{"formula": "CaY3Pt4Cd2", "sg": "C2, #5", "xc": "r2SCAN", "theoretical density [g cm⁻³]": 9.975, "average distance from each atom to its closest neighbor [angstrom]": 2.792, "lattice parameter a [angstrom]": 7.417, "b [angstrom]": 8.227, "c [angstrom]": 7.414, "β (conventional cell) [degrees]": 105.1}
{"formula": "Cd2MgZn3O6", "sg": "P1, #1", "xc": "PBEsol", "m_e* [m0]": 0.11}
{"formula": "ScSbCr2O6", "sg": "R3", "xc": "PBEsol", "remark": "not the ground state", "computed E_g [eV]": 0.87}
{"formula": "WNi6Sn", "sg": "P4/mmm, #123", "xc": "PET-OMat-S (machine-learned potential)", "polycrystalline shear modulus in the Voigt-Reuss-Hill approximation [GPa]": 71.21, "Hill-averaged Young's modulus [GPa]": 189.8, "stiffness matrix element C11 [GPa]": 262.2, "stiffness matrix element C12 [GPa]": 155.2, "stiffness matrix element C13 [GPa]": 154.6, "stiffness matrix element C33 [GPa]": 246.8}